| Compound | System | Functional | Remark | Result |
|---|---|---|---|---|
| amorphous 1:4:1 indium-gallium-zinc oxide | O atom (bonded to 1 In, 1 Ga and 2 Zn; 3.74 Å from the defect) at interstitial H (charge +1; as a hydroxyl; nearest metals Ga at 2.3 Å, Ga at 2.6 Å, In at 2.7 Å, Zn at 3.0 Å and Ga at 3.2 Å) | HSE06 on r2SCAN geometries | such values missed their lab check; a learned potential made the glass | ¹⁷O quadrupole coupling constant (C_Q) -2.22 MHz |
| Fe substituting for Zr in free-standing monolayer 1T-ZrSe₂ | - | dielectric-dependent range-separated hybrid r2SCAN | - | charge state with the lowest formation energy at midgap EF -1 e; upper end of the range of stable charges 0.00 e; lowest stable charge state -2 e |